Simulation summary

WC predicts that MoAl2Cu (P4/mmm) (remark: doubtful) has a mean Fermi velocity ⟨v_F⟩ of 5.218 10⁵ m/s.
DFT-LDA gives PtAg3 (Pm-3m) (under an applied pressure of 2 GPa) a mean Fermi velocity ⟨v_F⟩ of 8.070 10⁵ m/s.
r²SCAN predicts that MnAl2 (P6/mmm) (remark: not the ground state; doubtful) has a mean Fermi velocity ⟨v_F⟩ of 5.062 10⁵ m/s.
r²SCAN predicts that Ni2GeSb (P-6m2) has a mean Fermi velocity ⟨v_F⟩ of 6.521 10⁵ m/s, a ħω_p (directional average) of 6.489 eV, a Drude ħω_p (ab-plane component) of 6.797 eV, a free-carrier plasma energy in the c direction of 5.823 eV, an orientation-averaged ρλ product of 8.783 10⁻¹⁶ Ω m² and a ρλ figure of merit for basal-plane transport of 7.984 10⁻¹⁶ Ω m².
LAK predicts that ScO (P63/mmc) (remark: doubtful) has a mean Fermi velocity ⟨v_F⟩ of 3.553 10⁵ m/s.
r²SCAN gives Pd2PtSn (P4/mmm) (-3% biaxial strain in the (001) plane) a mean Fermi velocity ⟨v_F⟩ of 2.640 10⁵ m/s, a strain energy of 25.63 meV per atom and a half-trace of the in-plane stress tensor (compression negative) of -8.892 GPa.
r²SCAN gives ordered AgIn0.5Ga0.5 (P4/mmm) (remark: doubtful) a mean Fermi velocity ⟨v_F⟩ of 11.64 10⁵ m/s.
WC predicts that GaSn (C2/m) (remark: doubtful) has a mean Fermi velocity ⟨v_F⟩ of 12.97 10⁵ m/s.
DFT-LDA gives Y2InP (R-3m) a mean Fermi velocity ⟨v_F⟩ of 4.662 10⁵ m/s.
r²SCAN predicts that B2 MnPd (Pm-3m) ((110) in-plane biaxial strain of +2%) (remark: not the ground state; doubtful) has a mean Fermi velocity ⟨v_F⟩ of 5.609 10⁵ m/s and a strain energy of 5.236 meV per atom.
DFT-LDA gives NbW2Mo (F-43m) a mean Fermi velocity ⟨v_F⟩ of 7.814 10⁵ m/s.
GGA-PBEsol predicts that MoGeO2 (C2/m) ((010) in-plane biaxial strain of -1%) has a mean Fermi velocity ⟨v_F⟩ of 6.207 10⁵ m/s and a half-trace of the in-plane stress tensor (compression negative) of -2.944 GPa.